Calculated properties

ordered Mg₀.₄Zn₀.₆O (space group R3m, rhombohedral) was studied in mBJ, where its calculated min. direct gap equals 3.098 eV. Experiment gives Mg0.4Zn0.6O (alloy, wurtzite, P63mc) an optical gap of 4.35 eV (film, 298 K, approximate, excitonic absorption edge, barrier layers, optical transmittance).
Within PBE, a two-dimensional structure of gallium monosulfide (remark: doubtful) is found to have an electron affinity of 3.82 eV.
ordered Al₀.₂₅Ga₀.₇₅P (space group P4̄3m, cubic) (biaxial ε∥ = +1.5%, (001) plane) was studied in GFN1-xTB (tight binding), where its average volume per atom equals 22.5 Å³/atom.
Sr₂Ca₂As₂O (space group Cmm2, orthorhombic) (biaxial ε∥ = +1%, (100) plane) was studied in PBEsol, where its average volume per atom equals 24.9 Å³/atom.